Computed values

Crystal & Symmetry & Case & Functional & Remark & Result \\
\hline
1T-PtS2(0001) & P-3m1, no. 164 & terminated by S over Pt, from the bulk band edges & HSE & - & electron affinity χ 4.8 eV \\
La5Ni6In11(110) & Cmmm, no. 65 & terminated by La over Ni & r²SCAN & - & workfunction 3.1 eV \\
monoclinic ZrO2 & P21/c & Cl on O's site & HSE & the host may rearrange around Cl_O(+3) & transition level (+3/+1) above Ev 0.55 eV; transition level (+3/+1) below Ec 4.65 eV \\
Sr2Ge3O8 & C2/m, no. 12 & Li_Sr & HSE & - & acceptor level (0/−1) above Ev 1.01 eV; acceptor level (0/−1) below Ec 3.65 eV \\
SrAl2Br8 & P2/c & - & r2SCAN+rVV10 & - & E_exfol 8.8 meV/Å²; exfoliation energy 40 meV per atom; exfoliation energy relative to a lower-energy bulk stacking 9.0 meV/Å²; monolayer ionization energy 7.53 eV; monolayer electron affinity χ 2.52 eV \\
KMo6S8(10-11) & R-3, no. 148 & terminated by S over MoS & r²SCAN & - & workfunction 5.5 eV \\
TlHCO2 & Pnna, no. 52 & Pb_Tl & r2SCAN with HSE06 band edges & - & donor level (+1/0) above Ev 3.39 eV; donor level (+1/0) below Ec 1.02 eV; acceptor level (0/−1) above Ev 3.60 eV; acceptor level (0/−1) below Ec 0.81 eV \\
L12 HfRh3(100) & - & terminated by 2 Rh over HfRh & r²SCAN & - & workfunction 4.7 eV \\
C4H14F2N2O10P2U2(100) & P-1, no. 2 & terminated by O over a half layer of F and H & r2SCAN+rVV10 & - & specific surface energy 0.3 J/m^2 \\
TaSeS & R3m, no. 160 & - & r2SCAN+rVV10 & - & E_exfol 22.1 meV/Å²; exfoliation energy 73 meV per atom; exfoliation energy relative to a lower-energy bulk stacking 22.9 meV/Å²; monolayer density of states at the Fermi level 0.52 per eV per atom; vacuum level difference between the two sides of the monolayer 0.22 eV \\
BiSb3O9 & P2_1/m, no. 11 & F_O, site 2e at 0.11 0.25 0.99 & r2SCAN with HSE06 band edges & further charges may be stable & number of unpaired electrons (q = +1) 0.00; number of unpaired electrons (q = 0) 1 \\
Mg5CdS6(131) & C2/m, no. 12 & terminated by Mg5CdS6 over Mg5CdS6, from the bulk band edges & r²SCAN & - & valence band maximum below the vacuum level 5.4 eV \\
O3-type NaFeO2(10-11) & - & terminated by a half layer of Na over O & r2SCAN+U & - & specific surface energy 1.1 J/m^2 \\
CaF2 & Fm-3m & vacancy of F next to a vacancy of F & HSE & shallow levels aren't counted & maximum stable defect charge q 2 e; most negative thermodynamically stable charge state -1 e \\
NaCl-type HoSe(110) & - & terminated by HoSe over HoSe & r²SCAN & - & workfunction 2.9 eV \\
Fr2ZrW3O12 & C2, no. 5 & Pm_Zr & HSE & 4f levels left out & double donor level (+2/+1) above Ev 1.28 eV; double donor level (+2/+1) below Ec 3.10 eV; transition level (+1/−1) above Ev 1.32 eV; transition level (+1/−1) below Ec 3.07 eV \\